formula, symmetry, functional, G-modulus [GPa], Young modulus [GPa], Poisson's ratio ν, crystallographic density D_x [g/cc], bulk modulus [GPa], universal elastic anisotropy index
monoclinic Y7Fe4C9 (yttrium iron carbide), #12, DFT (r2SCAN), 63.5, 161, 0.27, 5.31, 116, 1.3
tetragonal La2ScAs2 (lanthanum scandium arsenide), #127, r2SCAN+rVV10, 36.5, 93.8, 0.29, 6.09, 73.1, 0.70
monoclinic Ba-Cu-Au compound Ba3Cu2Au4, #12, DFT (r2SCAN), 20.6, 54.4, 0.32, 9.02, 48.2, 0.22
triclinic C18H16Cl2N2O10, #2, r2SCAN+rVV10, 6.2, 16.2, 0.30, 1.72, 12.7, 4.4
orthorhombic CaAg4Si2 (calcium silver silicide), #65, DFT (r2SCAN), 34.8, 92.2, 0.32, 6.75, 86.8, 0.70
full-Heusler Ru2VGa, -, DFT (r2SCAN), 131, 337, 0.28, 10.1, 261, 0.00
Sc3Ir2Au, P4/mmm, DFT (r2SCAN), 63.7, 168, 0.32, 11.3, 151, 0.15
orthorhombic MgInBr3 (magnesium indium bromide), #62, r2SCAN+rVV10, 11.9, 30.1, 0.26, 4.47, 20.7, 0.62